Simulation summary

the reaction SiH3CH3* → CH3* + SiH3* on Si-terminated Mo3Si(110) precovered with 5.9 I per nm², 1.35 nm² cell | rev-vdW-DF2 (remark: this method missed its lab check on clean surfaces' barriers; the layer rearranges into a higher form than its reference, and a lower one may exist; it binds differently on the clean surface) | difference in gas-referenced transition-state energy between the covered and clean surfaces (covered − clean): 1.85 eV
reaction Ir(cod)(Cp)* → Ir(cyclo[CCHCHCHCH])(cod)* + H* on Ir(111) precovered with 7.4 O per nm², 1.61 nm² cell, cod: 1,5-cyclooctadiene | RPBE//rev-vdW-DF2 (remark: the barrier may be too high, as the path starts above the reactants' lowest state) | difference in gas-referenced transition-state energy between the covered and clean surfaces (covered − clean): 0.88 eV
reaction Co(acac)2* → Co(CH3C(O)CHC(CH2)O)(acac)* + H* on Si-terminated CoSi2(111) precovered with 2.7 acac per nm², 1.49 nm² cell, acac: acetylacetonate | r2SCAN+rVV10//rev-vdW-DF2 (remark: the same calculation in rev-vdW-DF2 missed its lab check on clean surfaces' barriers; the barrier may be far too high, as the path may not begin at the reactant's lowest pose; the surface itself rearranges; the layer rearranges into a higher form than its reference, and a lower one may exist; the search may have missed a lower arrangement of the layer; may be bound too weakly, as this method favours another spin; it binds differently on the clean surface) | difference in gas-referenced transition-state energy between the covered and clean surfaces (covered − clean): 2.71 eV
(CH3)3CNH2(ads) → CH3C(CH2)(CH3)NH2(ads) + H(ads) on Ru(0001) at a PhEt precoverage of 1.3 nm⁻², 1.59 nm² cell, PhEt: ethylbenzene | optB88-vdW//rev-vdW-DF2 (remark: the same calculation in rev-vdW-DF2 missed its lab check on clean surfaces' barriers; the clean surface's cell may differ in width) | difference in gas-referenced transition-state energy between the covered and clean surfaces (covered − clean): 0.29 eV
dissociation of RhCl(CO)2* into RhCl(CO)* and CO* on the Al/Rh-terminated RhAl(110) surface precovered with 15.8 Rh atoms per nm², slab cell with a surface area of 1.01 nm² | RPBE//rev-vdW-DF2 (remark: the surface itself rearranges; the clean surface's value is doubtful) | difference in gas-referenced transition-state energy between the covered and clean surfaces (covered − clean): -0.60 eV
reaction PtCl2(CO)2* → PtCl2(CO)* + CO* on Si-terminated PtSi(011) (axes b < a < c) precovered with 15.8 Si per nm², slab cell with a surface area of 1.58 nm² | RPBE//rev-vdW-DF2 (remark: the search may have missed a lower arrangement of the layer; only an estimate, as no saddle converged; the clean surface's value is doubtful) | difference in gas-referenced transition-state energy between the covered and clean surfaces (covered − clean): 0.60 eV
reaction TaCl* → Ta* + Cl* on Si-terminated TaSi2(10-12) precovered with 5.2 Cl per nm², slab cell with a surface area of 1.53 nm² | r2SCAN+rVV10//rev-vdW-DF2 (remark: the same calculation in rev-vdW-DF2 missed its lab check on clean surfaces' barriers; the barrier may be too high, as the path starts above the reactants' lowest state; the saddle has no imaginary mode on a rigid slab; the surface itself rearranges; the layer rearranges into a higher form than its reference, and a lower one may exist; the barrier may be too low, as DFT didn't follow the whole path) | difference in gas-referenced transition-state energy between the covered and clean surfaces (covered − clean): 2.43 eV
elementary step SiH2I2* → SiHI2* + H* on RuSi(110) (CsCl structure, Ru/Si termination) precovered with 7.2 Cl nm⁻², slab cell with a surface area of 0.97 nm² | rev-vdW-DF2 (remark: this method missed its lab check on clean surfaces' barriers; the surface itself rearranges; the layer rearranges into a higher form than its reference, and a lower one may exist; it binds differently on the clean surface; the clean surface's value is doubtful) | difference in gas-referenced transition-state energy between the covered and clean surfaces (covered − clean): 1.78 eV
reaction MoCp(CO)2(NO)* + O* → MoCp(CO)(NO)* + CO2* on Mo(110) precovered with 4.6 O per nm², slab cell with a surface area of 1.75 nm² | r2SCAN+rVV10//rev-vdW-DF2 (remark: the same calculation in rev-vdW-DF2 missed its lab check on clean surfaces' barriers; the barrier may be too high, as the path starts above the reactants' lowest state; the clean surface's cell may differ in width; the clean surface's value is doubtful) | difference in gas-referenced transition-state energy between the covered and clean surfaces (covered − clean): 1.16 eV
reaction Rh(acac)(cod)* → Rh(CH3C(O)CHC(CH2)O)(cod)* + H* on Rh(111) precovered with 15.9 Zn per nm², 1.57 nm² cell, acac: acetylacetonate, cod: 1,5-cyclooctadiene | rev-vdW-DF2 (remark: this method missed its lab check on clean surfaces' barriers; it binds differently on the clean surface) | difference in gas-referenced transition-state energy between the covered and clean surfaces (covered − clean): 2.79 eV
reaction SiHCl3* → SiHCl2* + Cl* on Si-terminated IrSi(011) (axes b < a < c) precovered with 2.5 CH2CHCH2 per nm², slab cell with a surface area of 1.57 nm² | RPBE//rev-vdW-DF2 (remark: the barrier may be too high, as the path starts above the reactants' lowest state; the layer rearranges into a higher form than its reference, and a lower one may exist; the clean surface's value is doubtful; the saddle is mainly another motion than the bond's breaking; further bonds break past the saddle) | difference in gas-referenced transition-state energy between the covered and clean surfaces (covered − clean): 1.09 eV
SiH3Cl* → SiH2Cl* + H* on Co/Si-terminated CoSi(100) with 1.9 Cp/nm² preadsorbed, slab cell with a surface area of 1.56 nm² | rev-vdW-DF2 (remark: this method missed its lab check on clean surfaces' barriers; the clean surface's value is doubtful; the clean surface's cell may differ in width) | difference in gas-referenced transition-state energy between the covered and clean surfaces (covered − clean): 0.01 eV
bond scission in Ti(CH3)Cl3* to give TiCl3* and CH3* on Al-terminated Al3Ti(110) with a pre-existing H adlayer of 17.1 atoms per nm², slab cell with a surface area of 1.4 nm² | r2SCAN+rVV10//rev-vdW-DF2 (remark: the same calculation in rev-vdW-DF2 missed its lab check on clean surfaces' barriers; the saddle has no imaginary mode on a rigid slab; the layer rearranges into a higher form than its reference, and a lower one may exist; the search may have missed a lower arrangement of the layer; it binds differently on the clean surface) | difference in gas-referenced transition-state energy between the covered and clean surfaces (covered − clean): 0.70 eV
reaction Cu(hfac)(vtms)* → Cu(CF3C(O)CC(CF3)O)(vtms)* + H* on Al-terminated θ-CuAl2(001) precovered with 21.9 Cu per nm², 1.83 nm² cell, hfac: hexafluoroacetylacetonate, vtms: vinyltrimethylsilane, SiC5H12 | RPBE//rev-vdW-DF2 (remark: the surface itself rearranges; counts from the reactant's rearranged layer; the top may be too high, as its layer is in a higher form than the reactant's; the layer is metastable; the clean surface was searched harder than the layer; it binds differently on the clean surface) | difference in gas-referenced transition-state energy between the covered and clean surfaces (covered − clean): 1.07 eV
reaction SiCl4* → SiCl3* + Cl* on Si-terminated tetragonal MoSi2(112) precovered with 3.6 (Cp) per nm², slab cell with a surface area of 1.65 nm² | RPBE//rev-vdW-DF2 (remark: the barrier may be too high, as the path starts above the reactants' lowest state; the layer rearranges into a higher form than its reference, and a lower one may exist; the search may have missed a lower arrangement of the layer; the saddle is mainly another motion than the bond's breaking; the clean surface's cell may differ in width) | difference in gas-referenced transition-state energy between the covered and clean surfaces (covered − clean): 3.19 eV
reaction Ni(CO)4* → Ni(CO)3* + CO* on Al/Ni-terminated NiAl(110) precovered with 6.4 CO per nm², slab cell with a surface area of 0.94 nm² | RPBE//rev-vdW-DF2 (remark: the clean surface was searched harder than the layer; it binds differently on the clean surface; the clean surface's value is doubtful) | difference in gas-referenced transition-state energy between the covered and clean surfaces (covered − clean): 2.49 eV
reaction Ni(tmeda)Cl2* → NiCl2* + tmeda* on Ni/Si-terminated NiSi(111) precovered with 2.6 Si per nm², 1.54 nm² cell, tmeda: tetramethylethylenediamine | optB88-vdW//rev-vdW-DF2 (remark: the same calculation in rev-vdW-DF2 missed its lab check on clean surfaces' barriers; the saddle has no imaginary mode on a rigid slab; the surface itself rearranges; the clean surface's value is doubtful; DFT didn't follow the whole path; further bonds break past the saddle; it binds differently on the clean surface) | difference in gas-referenced transition-state energy between the covered and clean surfaces (covered − clean): 0.61 eV
reaction Rh(Me-amd)(CO)* → Rh(Me-amd)* + CO* on Si-terminated MnP-type RhSi(011) (axes b < a < c) precovered with 15.2 Si per nm², 1.58 nm² cell, Me-amd: N,N'-dimethylacetamidinate | r2SCAN+rVV10//rev-vdW-DF2 (remark: the same calculation in rev-vdW-DF2 missed its lab check on clean surfaces' barriers; the barrier may be far too high, as the path may not begin at the reactant's lowest pose; the surface itself rearranges) | difference in gas-referenced transition-state energy between the covered and clean surfaces (covered − clean): -0.94 eV
the reaction RuCp2* → Ru(cyclo[CCHCHCHCH])(Cp)* + H* on Al-terminated RuAl(100) precovered with 16.1 H per nm², 1.61 nm² cell | rev-vdW-DF2 (remark: this method missed its lab check on clean surfaces' barriers; the barrier may be too high, as the path starts above the reactants' lowest state; the barrier may be too low, as DFT didn't follow the whole path; it binds differently on the clean surface) | difference in gas-referenced transition-state energy between the covered and clean surfaces (covered − clean): -1.27 eV